With DFT-PBEsol, we obtain for NaScBi2O6 (R3) a calculated direct band gap of 0.742 eV.
Calculations on SrPdRhGe2 (I-4m2) (keeping the CaPdRhGe2 lattice) with LDA (VWN) yield an electronic DOS in a window of about ±0.2 eV centered on the Fermi energy of 0.653 states/eV per atom.
With DFT-PBEsol, we obtain for LaYMo2N6 (Pm) a highest Γ-point phonon frequency of the simulation cell of 930.0 cm^-1.
With PET-OMAD-S (machine-learned potential), we obtain for BaAg2Si2 (I4/mmm) (remark: without LO-TO splitting) a highest-frequency Γ mode without LO–TO splitting of 361 cm^-1.